{"compound": "Mn4Co11Ge5", "space_group": "R-3m", "method": "r²SCAN", "V/N [A^3/atom]": 11.5}
{"compound": "Cd1 Mg1 S2", "space_group": "P-4m2", "system": "Sb_S defect", "method": "the study of a defect (r2SCAN, against HSE06's band edges)", "energy of formation of the defect with the Fermi energy at the gap centre, in the growth limit that favours it [eV]": 2.22}